Computed values

Crystal	Space group	Case	Theory	Mean outward shift of the defect site's first shell of neighbours [Å]	Largest shift of a host atom [Å]
HfZr₄C₅	I4/mmm, No. 139	neutral C vacancy (next to 4 Hf and 2 Zr), supercell of 50 atoms	PBEsol	0.090	0.091